DFT results

When Ba2NiNbO6 [P63mc] is calculated with r2SCAN+U, the ρ_calc is 6.49 g/cm3 and the energy above the lowest-energy combination of other phases is 35 meV/atom.

We ran HSE on BaSi2O2N2 [Pbcn] and found that its theoretical bandgap is 4.44 eV. When BaSi2O2N2 (phase not stated) is measured, the band gap is 6.6 eV.

When ZrTiTaWN5 [R3m] is calculated with r²SCAN, the average volume per atom is 10.3 Å^3/atom.

We ran r²SCAN on α-K3NiO2 and found that its ρ_calc is 2.77 g/cm3, its energy above the lowest-energy combination of other phases is -26 meV/atom and its atomisation energy per atom is 3.31 eV atom⁻¹.

When LaAsS [P4mm] is calculated with r2SCAN+rVV10, the average volume per atom is 23.8 Å^3/atom.

When TiNbAl2 [I4/mmm] is calculated with GGA-PBEsol, the net spin moment is 0.00 μB per atom.

When Pb2ZnSi2O7 [P4_2/mnm] is calculated with r²SCAN, the net spin moment is 0.00 μB per atom.

We ran r²SCAN on Ag16Cd7TcSi8Te8Se24 [Cm] and found that its shear modulus of elasticity is 14 GPa and its E-modulus is 38 GPa.

We ran r²SCAN on the Ti5Si3C(21-30) surface [P6_3/mcm] and found that its surface energy γ is 2.30 J m⁻².

We ran r2SCAN+U on KMo2(PO4)3 [P2_12_12_1] and found that its net spin moment is 0.22 μB per atom.

When Sc2ZrCd2B4 [P-3m1] is calculated with r²SCAN, the average volume per atom is 14.1 Å^3/atom.

We ran r²SCAN on Ni6ZnSnN2 [P4/mmm] and found that its E_form is -0.10 eV atom⁻¹.

We ran r²SCAN on NbPtAl [Cmcm] and found that its ρ_calc is 11.11 g/cm3, its energy above the lowest-energy combination of other phases is 2 meV/atom and its density of states at the Fermi energy is 0.34 per eV per atom.

We ran r²SCAN on the (023) surface of LuY4Co4Al3 [Cmcm] and found that its surface energy γ is 1.28 J m⁻².

We ran r²SCAN on Lu2N [P-6m2] and found that its bulk modulus K is 95 GPa.

We ran r²SCAN on Lu4Pd2N [Fd-3m] and found that its average volume per atom is 19.2 Å^3/atom.

When the NiB(100) surface [Pnma] (NM calculation) is calculated with r²SCAN, the surface energy γ is 1.97 J m⁻².

We ran r²SCAN on the Ru3OsGeSi3(011) surface [P2_1] (remark: may be polar) and found that its surface energy γ is 2.20 J m⁻².

We ran r²SCAN on a neutral Nb vacancy in NbRuB [Pmma] (Nb-rich conditions) and found that its defect formation energy is 3.07 eV.

We ran r2SCAN+rVV10 on CsNi3Ge4 [R-3m] (NM calculation) and found that its E_form is -0.19 eV atom⁻¹.

We ran r2SCAN+rVV10 on the Mg2Cd5Sb2Te4(11-1) surface [C2/c] (remark: perhaps lowered by a distortion) and found that its surface energy γ is 0.46 J m⁻².

When the TiSi2(103) surface [I4/mmm] is calculated with r²SCAN, the surface energy γ is 1.38 J m⁻².

When a neutral Sr vacancy in SrCe2O4 [P6_3/mmc] (Sr-rich conditions) is calculated with r²SCAN, the defect formation energy is 0.69 eV.

When the Ba24HgHf5O36(2-10) surface [P-1] is calculated with r²SCAN, the ionization potential (IP) is 3.46 eV.

When CuIn3V4O16 [P2/m] is calculated with r2SCAN+U, the bulk modulus K is 89 GPa.

We ran r2SCAN+rVV10 on Ge3SeS2 [C2/m] and found that its ρ_calc is 4.50 g/cm3, its energy above the lowest-energy combination of other phases is 22 meV/atom and its atomisation energy per atom is 3.76 eV atom⁻¹.

We ran r²SCAN on the CeTh7O16(111) surface [Fm-3m] (remark: on the first side of (111), with the saddle 0.61 eV below the gas) and found that its dissociative adsorption barrier of gas-phase H2O with the functional used in this calculation is 0.00 eV.

When Cu2WTe4 [I-42m] is calculated with rev-vdW-DF2, the sliding energy barrier is 7.01 meV/Å^2 and the sliding barrier ΔE_slide (larger value if there are two inequivalent gaps) is 7.01 meV/Å^2.

When Hf2NiGe2PS [P4/nmm] is calculated with r²SCAN, the shear modulus of elasticity is 94 GPa and the E-modulus is 232 GPa.

When KGd3O2NI3 [C2/m] is calculated with HSEsol, the maximum atomic magnetic moment μ_max is 6.86 μB, the magnetisation μ0M is 0.00 T and the FM stabilisation energy against the most favourable competing order is -4 meV per magnetic atom.

When CoIr2Te3I3 [P4_2/mmc] is calculated with r²SCAN, the shear modulus of elasticity is 23 GPa and the E-modulus is 58 GPa.

We ran r²SCAN on KNa11BiNb3O16 [P1] and found that its net spin moment is 0.00 μB per atom.